First-principles data

[r2SCAN+U] NbCoCa2O6 (space group P2_1/c): Bader partial charge averaged over Ca sites = 1.61 e, Bader partial charge averaged over Co sites = 1.57 e, Bader partial charge averaged over Nb sites = 2.81 e, Bader partial charge averaged over O sites = -1.26 e
[DFT (r2SCAN)] AlCa2 (space group Pnma): Bader partial charge averaged over Ca sites = 1.24 e, Bader partial charge averaged over Al sites = -2.47 e
[DFT (r2SCAN)] Al2Ca3N4 (space group Pnna): Bader partial charge averaged over Ca sites = 1.47 e, Bader partial charge averaged over Al sites = 2.44 e, Bader partial charge averaged over N sites = -2.32 e
[r2SCAN+rVV10] BiAgLa2 (space group P4/mmm): Bader partial charge averaged over La sites = 1.23 e, Bader partial charge averaged over Ag sites = -1.03 e, Bader partial charge averaged over Bi sites = -1.43 e
[DFT (r2SCAN)] BaSrAgGe (space group F-43m): Bader partial charge averaged over Ba sites = 1.15 e, Bader partial charge averaged over Sr sites = 1.35 e, Bader partial charge averaged over Ag sites = -0.86 e, Bader partial charge averaged over Ge sites = -1.64 e
[r2SCAN+rVV10] In2Sn3Cl8 (space group C2/m): Bader partial charge averaged over In sites = 0.82 e, Bader partial charge averaged over Sn sites = 1.31 e, Bader partial charge averaged over Cl sites = -0.70 e
[r2SCAN+rVV10] Sr8Sb5I (space group I-4): Bader partial charge averaged over Sr sites = 1.38 e, Bader partial charge averaged over Sb sites = -2.03 e, Bader partial charge averaged over I sites = -0.93 e
[DFT (r2SCAN)] Al3AuPdNiHf3 (space group P-6): Bader partial charge averaged over Hf sites = 1.65 e, Bader partial charge averaged over Ni sites = -3.26 e, Bader partial charge averaged over Pd sites = -2.61 e, Bader partial charge averaged over Au sites = -2.78 e, Bader partial charge averaged over Al sites = 1.23 e
[DFT (r2SCAN)] CuBa2Si2O7 (space group P-42_1m): Bader partial charge averaged over Ba sites = 1.65 e, Bader partial charge averaged over Cu sites = 1.22 e, Bader partial charge averaged over Si sites = 3.30 e, Bader partial charge averaged over O sites = -1.59 e
[DFT (r2SCAN)] Al2Zr5C3 (space group R-3m): Bader partial charge averaged over Zr sites = 1.67 e, Bader partial charge averaged over Al sites = -0.95 e, Bader partial charge averaged over C sites = -2.14 e
[DFT (r2SCAN)] Au3Ag2Ba (space group Cmcm): Bader partial charge averaged over Ba sites = 1.41 e, Bader partial charge averaged over Ag sites = 0.04 e, Bader partial charge averaged over Au sites = -0.50 e
[DFT (r2SCAN)] Sn3In2Mg4 (space group P-1): Bader partial charge averaged over Mg sites = 1.43 e, Bader partial charge averaged over In sites = -1.03 e, Bader partial charge averaged over Sn sites = -1.22 e